First-principles data

* TaTiSe (No. 129): vdW-DF-cx volume 17.9 Å³/atom
* Zn5Pd5La2 (No. 47): r2SCAN formation energy -0.67 eV/atom
* Ni2MgY2(301) slab (No. 127), no spin: r2SCAN work function 3.16 eV
* TcLa16O16Se3S8 (No. 8): r2SCAN shear modulus 27 GPa, Young's modulus 73 GPa